Computed values

Ta4FeGe (P4/mcc) was studied in r²SCAN, where its Fermi-level DOS including spin-orbit effects equals 0.61 per eV per atom.
Within r²SCAN, FeRhPt2 (P4/mmm) is found to have a Fermi-level DOS including spin-orbit effects of 0.71 per eV per atom and a binding energy per atom relative to free atoms (SOC included) of 5.22 eV per atom.
Within r²SCAN, Ca$_2$NiPt$_3$As$_4$ (P$\bar{4}$m2) is found to have a Fermi-level DOS including spin-orbit effects of 0.52 per eV per atom.
Within r²SCAN, Cu$_3$Ag$_2$Au$_3$ (Immm) is found to have a Fermi-level DOS including spin-orbit effects of 0.28 per eV per atom.